Calculated properties

When a film, in (11-20) orientation, of IrB (about 14 Å thick, with ruthenium in place of the outermost iridium) is calculated with DFT-PBEsol, the mean nearest-neighbor separation is 2.141 Å, the thickness t measured between outermost atomic centres is 11.68 Å and the substituent–host nearest-neighbor distance in the film is 2.020 Å.
When Ir7Rh3 (C2/m) is calculated with MACE-MPA-0 (machine-learned potential), the K0 is 398 GPa.